DFT results

heavily doped InGaZnO4 (R3m) in which 1.4×10²¹ vanadium atoms per cm³ replace 11.1% of the zinc atoms, Ga and Zn ordered into separate layers, periodic impurities in the neutral charge state, lattice vectors from r2SCAN before doping, SOC off
functional: TASK on r2SCAN geometries
remark: not checked against measurements
average position of the lowest majority-spin V d state in the conduction band above E_VBM: 4.15 eV
lower edge of the lowest majority-spin V d band in the conduction band relative to the VBM: 4.10 eV
lowest majority-spin V d CB resonance, upper edge above Ev: 4.17 eV
lowest majority-spin V d-level occupancy in the CB: 0.0 %
V character of the lowest majority spin V d-derived conduction-band level: 73 %